DD-PBE0 on HSE06 geometries gives a substitutional Ru impurity at the Zr site in baddeleyite (ZrO2) (charge +2, spin 1, about C1 symmetry, nucleus: Ru with 7 O at 1.84 to 2.15 Å, part of the defect and with the most spin) (remark: transition-metal guests' couplings missed their lab check; the ground state is unsure; the orbital term is left out, and may be large) a ¹⁰¹Ru Fermi-contact hyperfine parameter of 63.6 MHz and a dipolar hyperfine coupling T of ruthenium-101 (A∥ = a_iso + 2T) of -8.84 MHz.